With HSE06, we obtain for a silicon interstitial (Si_i) in beta-silicon nitride [P6_3/m, no. 176] (charge -1, spin 1/2, about Cs symmetry, nucleus: N with 3 Si at 1.70 to 1.83 Å, 2.85 Å from the atom with the most spin, mean of 2 alike) a smallest-magnitude principal value of the ¹⁴N hyperfine tensor of 3.78 MHz, a ¹⁴N A-tensor eigenvalue of intermediate magnitude of 3.91 MHz, a largest-magnitude principal value of the ¹⁴N hyperfine tensor of 10.5 MHz and a core contribution to A_iso(¹⁴N) of -2.02 MHz.